Co(CO)3(NO) adsorbed at the bare (-111) face of monoclinic ZrO2 (molecular adsorption, coverage 0.75 nm⁻²) was studied in HSE06-D3//r2SCAN+rVV10 (remark: not checked against measurements), where its E_ad (negative values indicate attraction to the surface) equals -1.56 eV.